Calculated properties

the aqueous cleavage of the Si-N bond of Si(NH2)(OH)2-NHSiH3 (a cluster model of silicon nitride) by HF with H3PO4, 3 further explicit waters, etchant at 1 mol/L, its parts already together, associative path by PBE0-D3(BJ)/SMD//B3LYP-D4 (remark: this method missed its lab check) -> G_rel of the 3rd intermediate (adduct, T = 25 °C, zero at isolated reactants) -64.5 kJ/mol, G_rel of the 4th TS (3 hydrogen transfers, 25 °C, zero at separated reactants) -18.1 kJ/mol, Gibbs free energy of the fourth intermediate (adduct) relative to the separated reactants at 25 °C -16.3 kJ/mol, Gibbs free energy at 25 °C of the fifth transition structure (breaking Si–O bond) referenced to the infinitely separated reactants -10.0 kJ/mol, Gibbs free energy at 25 °C of adduct intermediate Int5 referenced to the infinitely separated reactants -56.7 kJ/mol, relative free energy of the product complex (PC) at 25 °C, with the sum of the isolated reactants set to zero -85.8 kJ/mol
bare Cu(110) surface, Cl atom (bonded to 2 Cu of the surface) of the adsorbed product of the step SiH2Cl2 → SiH2Cl* + Cl*, surface coverage 0.93 nm⁻² by r2SCAN on r2SCAN+rVV10 geometries (remark: the product may have lower forms) -> net Bader charge of the chlorine atom in the ground state -0.56 e, Q_Bader of Cl (final state, incl. core-hole charge) -0.01 e, adsorbate's uptake of Bader electrons in response to core ionisation (overstates the charge transfer) 0.50
monoclinic HfO2, nitrogen-niobium pair (NO–NbHf), O site (4 × Hf, 2.14–2.25 Å), q = 0 by r2SCAN meta-GGA (remark: such values missed their lab check) -> initial-state O 1s core-level binding energy shift relative to the pristine crystal, averaged over 2 atoms at 2.2 Å from the defect center (lower value of 2 inequivalent site types at that distance) 0.07 eV, O 1s BE(defective) − BE(pristine), initial state only, single atom, higher-valued of 2 kinds of site at 2.2 Å from the defect centre 0.34 eV, initial-state chemical shift of the oxygen 1s binding energy for one atom 2.6 Å from the centre of the defect, referenced to the perfect lattice 0.43 eV, initial-state chemical shift of the oxygen 1s binding energy for one atom 2.7 Å from the centre of the defect, referenced to the perfect lattice 0.21 eV, initial-state chemical shift of the oxygen 1s binding energy for one atom 3.1 Å from the centre of the defect, referenced to the perfect lattice 0.02 eV, initial-state chemical shift of the oxygen 1s binding energy for one atom 3.2 Å from the centre of the defect, referenced to the perfect lattice -0.01 eV
clean rhodium (111) surface, ordered monolayer of the thiol C11H24OS (R-SH → RS* + ½ H2, R = 11-hydroxyundecyl), grafting density 4.02 molecules/nm², 1 per simulation cell by rev-vdW-DF2 -> gauche defect count of the molecular tails 0 per cell, average number of bonds formed with the substrate 3 per molecule, average length of the bonds between the molecule's sulfur and surface rhodium 2.49 angstrom
α-Al2O3 in R-3c, Mn on Al's site, charge +1, spin 3/2, about C3 symmetry, nucleus: Al with 6 O at 1.84 to 2.02 Å, 3.57 Å from the atom with the most spin, mean of 3 alike by r2SCAN on HSE06 geometries (remark: the isotropic part lacks core polarization) -> isotropic component of the aluminum-27 hyperfine interaction 1.68 MHz, ²⁷Al anisotropic hyperfine constant b (A∥ = a + 2b) 0.58 MHz
CH3C(O)CHC(CH2)O on η2-CuAl(001), Al/Cu termination, axes chosen so that b < c < a by rev-vdW-DF2 -> shortest C–Al bond length between adsorbate and surface 2.11 angstrom, shortest O–Al bond length between adsorbate and surface 1.80 angstrom, longest C-C bond length in the adsorbate 1.50 angstrom, longest C–O bond in the adsorbed species 1.31 angstrom
Pd2In in Pnma by RPBE (remark: not checked against measurements) -> (ħω_p,a)² 11.0 eV², b-axis Drude plasma energy squared 24.2 eV², squared Drude plasma frequency (ħω_p)² along c 35.9 eV²
product complex of the gas-phase reaction Hf(CH3O)(MeCp)2(CH3) + Si(NH2)4 → Hf(CH3O)(MeCp)(CH3)(NH2) + Si(NH2)3(cyclo[C(CH3)CHCHCHCH]), singlet; second reactant: a molecular model of an amino group; surface modeled: silicon nitride by PBE0-D3(BJ)//ωB97X-D3(BJ) (remark: not checked against measurements) -> ΔH(298 K) relative to separated reactants 50.1 kJ/mol
NbAl3 in I4/mmm, dissolved Pt, rich limits set by the pure elements or spontaneous vacancies, ignoring other compounds by r2SCAN meta-GGA (remark: this method missed its lab check) -> equilibrium activation energy for diffusion by the Al vacancy mechanism, relative to its most stable site (Nb-rich limit) 4.15 eV, equilibrium activation energy for diffusion by the Al vacancy mechanism, relative to its most stable site (Al-rich limit) 5.62 eV
SiH2Cl2 on OH/H-terminated GaN(10-10), one OH per top Ga and one H per top N, molecular adsorbate, areal density 1.01 nm⁻² by r2SCAN+rVV10 (remark: not checked against measurements; at best metastable, as a reacted form is lower in r2SCAN+rVV10) -> E_slab+ads − E_slab − E_ads,free -0.85 eV
SiC in F-43m, interstitial C at the core of the 90° Shockley partial dislocation with Si core atoms, Burgers vector 1/6⟨112⟩, line along ⟨110⟩, glide plane (111), core structure: glide set, with the double-period reconstruction, one defect per 12.3 Å of line by HSE06 on r2SCAN geometries (remark: the same calculation in r2SCAN missed its lab check in Si) -> segregation energy to the dislocation for charge state +1, sign chosen so that positive means attraction 3.87 eV, segregation energy to the dislocation for charge state +2, sign chosen so that positive means attraction 3.73 eV, segregation energy to the dislocation for charge state 0, sign chosen so that positive means attraction 4.14 eV
low-density amorphous InGaZnO4 (5.24 g/cm³), Ga atom (with a share of the trapped electrons; neighbours O at 1.88, 1.89 and 1.93 Å; nearest metal Ga at 2.56 Å; 1.48 Å from the defect) at an O vacancy with one H 2.8 Å away (charge -1; as H on metal; the missing O was bonded to 2 Ga and 2 Zn; the metals nearest to the vacant site are Ga at 1.5 Å, Ga at 1.6 Å, Zn at 2.5 Å, Zn at 2.8 Å and Ga at 3.6 Å) by r2SCAN meta-GGA (remark: such values missed their lab check; a learned potential made the glass; metals trap two of the electrons, and in HSE06 such forms are almost never as stable as charge +1) -> C_Q (e²qQ/h) of ⁷¹Ga 21.5 MHz, EFG asymmetry parameter η 0.78
slab model of the monoclinic HfO2 (001) surface (P21/c, free-standing, 6 cation layers), 2×1 in-plane supercell, bare slab, 2 Nd replacing Hf plus 1 O vacancy in a 53 Å² cell, dopants in the topmost cation layer by r2SCAN+rVV10 (remark: not checked against measurements; includes a lasting rearrangement of the host) -> ΔE_sol for host + hexagonal Nd2O3 → Nd-doped host + monoclinic HfO2 -0.664 eV per Nd, dopant-induced shift in the vacuum-level step ΔE_vac (dopant side minus far side) -1.56 eV
gas-phase dissociation YPhCl2⁻ (rearranged) → YPhCl + Cl⁻ by ωB97M-V//ωB97X-D3(BJ) (remark: not checked against measurements) -> dissociation energy at 0 K 2.99 eV
a-InGaZnO (In:Ga:Zn = 1:2:1), Ga atom (bonded to 5 O; 3.86 Å from the defect) at an O vacancy (charge +2; the missing O was bonded to 1 In and 2 Zn; nearest metals Zn at 2.0 Å, In at 2.0 Å, Zn at 2.1 Å, Ga at 3.5 Å and In at 3.7 Å) by r2SCAN meta-GGA (remark: not checked against measurements; a learned potential made the glass; includes a lasting rearrangement of the glass; without the cell's charged background, about 0.2 eV higher per unit of positive charge; with the core hole its sign may differ) -> ΔE_B(Ga 1s, initial state) with respect to the pristine-film Ga average -0.06 eV, Ga 1s binding energy shift without final-state effects, relative to the same atom in the absence of the defect 0.32 eV
Si-I, arsenic-chlorine pair (As_{Si}–Cl_{i}), total magnetization (μB): 1 for q = +1, 0 for q = 0, metastable minimum for q = 0 by HSE06 hybrid DFT (remark: one charge is never the lowest (negative U); one vibration describes it poorly; such values missed their lab check) -> electron–phonon coupling strength (Huang–Rhys factor) in charge state +1, from the geometry of charge state 0 17, ħΩ (charge +1, +1/0 configuration coordinate) 17 meV, electron–phonon coupling strength (Huang–Rhys factor) in charge state 0, from the geometry of charge state +1 14, ħΩ (charge 0, +1/0 configuration coordinate) 16 meV, emission bandwidth at 0 K for electron capture by a center of charge +1 0.03 eV, free-to-bound emission linewidth at 0 K (hole capture in charge state 0) 0.06 eV
the reaction Al(C2H5)3* → Al(C2H5)2* + C2H5* on Al-terminated RuAl(100) precovered with 1.9 PF3 per nm², 1.07 nm² cell by r2SCAN+rVV10//rev-vdW-DF2 (remark: the same calculation in rev-vdW-DF2 missed its lab check on clean surfaces' barriers; an adsorbed state may be short-lived; no saddle, and the path may rise further) -> activation energy along the proposed path, from the adsorbed reactant 0.70 eV
MgAl2O4 spinel in Fd-3m, tungsten incorporated on the aluminum sublattice (WAl) by r2SCAN meta-GGA (remark: the spin is unsure) -> local magnetic moment on the W atom in charge state +1, within its PAW sphere 1.70 μ_B, local magnetic moment on the W atom in charge state 0, within its PAW sphere 2.52 μ_B, local magnetic moment on the W atom in charge state -1, within its PAW sphere 1.69 μ_B
(10-10) LaCl3 surface, reaction La(CH3COO)3* → La vacancy + La(CH3COO)3(g) at a top La atom (originally bonded to 8 Cl), surface area of 1.96 nm² per cell by ωB97M-V//r2SCAN+rVV10 (remark: not checked against measurements) -> energy change on desorption of the etch product 5.69 eV
clean bixbyite Y2O3(111) surface, etch step *Y + *OH + HCl(g) → *Y-Cl + H2O(g) (HCl turning OH into H2O; once the site has reacted with 1 HCl), simulation cell of 1.94 nm² by r2SCAN+rVV10 (remark: not checked against measurements) -> binding energy of the reactant to the surface (negative if bound) -0.35 eV, energy of the separated products relative to the separated reactants -0.40 eV, reaction energy ΔE_r (free reactants to adsorbed products, desorption excluded) -1.04 eV, desorption energy of the gas-phase product 0.64 eV
monoclinic ZrO2 in P2_1/c, ruthenium incorporated on the zirconium sublattice (RuZr), charge -3, spin 1/2, about C1 symmetry, nucleus: Zr with 7 O at 2.12 to 2.30 Å and 1 Ru at 2.68 Å, 2.68 Å from the atom with the most spin by HSE06 hybrid DFT (remark: not checked against measurements; this charge is never the stable one) -> C_Q(⁹¹Zr) 20.1 MHz, EFG asymmetry parameter η 0.88
thermal ALD of ScSi on Sc/Si-terminated ScSi(010) (axes c < a < b) from ScCp3, then SiH2I2, doses: 10 Pa for 2 s then 100 Pa for 10 s, with 5 s purges by a mean-field microkinetic model on rev-vdW-DF2 (worse than guessing on published processes) (remark: this model missed its lab check; the model has no silicide that is richer in Si; the precursor already loosens a ligand as it lands; the model has no sink for the precursor's carbon, so any that stays limits growth; some by-products' volatility is assumed; no growth of ScSi, with solid SiC favoured; that may be false, as this functional puts deposition too far uphill) -> net number of Sc atoms deposited per unit area per cycle at 200 °C 0.00 atoms/nm², net number of Sc atoms deposited per unit area per cycle at 300 °C 0.00 atoms/nm², net number of Sc atoms deposited per unit area per cycle at 400 °C 0.00 atoms/nm²
SiHCl2* on Co/Si-terminated CoSi(100) bearing 0.6 pre-adsorbed 1,4-diisopropyl-1,4-diazabutadiene (iPr-dad) molecules per nm², 1.56 nm² cell, iPr-dad: 1,4-diisopropyl-1,4-diazabutadiene by r2SCAN+rVV10//rev-vdW-DF2 (remark: the same calculation in rev-vdW-DF2 missed its lab check on clean surfaces; the slab's lower magnetic state isn't used) -> reaction energy to form it from the gases HCl, SiH4 and H2 -3.59 eV
amorphous indium germanium oxide (In:Ge = 5:1 in atomic ratio) with interstitial hydrogen, mean over samples by DD-PBE0 (remark: a learned potential made the glass; not checked against measurements; some of its traps are shallow in r2SCAN, and may ionise in a larger cell) -> CTL (+1/-1) depth from the CBM, most stable site at each charge -0.48 eV